First-principles data

According to Kwant, on bands from HSE06 with spin-orbit coupling, Cu<sub>3</sub>Mg<sub>2</sub>AsO<sub>6</sub> (space group R-3c, no. 167) (remark: or less) has a J<sub>peak</sub> (forward tunnelling) of -6 log₁₀ of A/cm².

At the Kwant, on bands from HSE06 with spin-orbit coupling level, RbZn<sub>4</sub>P<sub>3</sub> (space group R-3m, no. 166) (donors: 5, acceptors: 5, bias: 0.3) (remark: or less, for an indirect gap, without phonons) shows a J<sub>peak</sub> (forward tunnelling) of -6 log₁₀ of A/cm².